Simulation summary

HSE gives a pair made of the oxygen vacancy and aluminum replacing hafnium in hafnium(IV) oxide (Pca2_1, #29) (charge +2, spin 1/2, on the O site with 4 Hf at a mean 2.18 Å, about C1 symmetry, nucleus: Hf with 7 O at 2.05 to 2.28 Å, 3.7 Å from the atom with the most spin) (remark: the electron may be partly the host's own; the isotropic part lacks core polarization) a ¹⁷⁷Hf principal hyperfine coupling constant (smallest in magnitude) of -5.89 MHz, a ¹⁷⁷Hf HFC principal value Aii (second largest in magnitude) of -6.54 MHz and a principal component of A(¹⁷⁷Hf) with the largest absolute value of -6.66 MHz.